- tetragonal MnPt (space group P4/mmm, tetragonal), +1.6% uniaxial strain along [001], other dimensions held: PBEsol+DMFT largest screened d-shell local moment in the paramagnetic phase 3.959 μ_B, maximum instantaneous local moment of a d shell 4.059 μ_B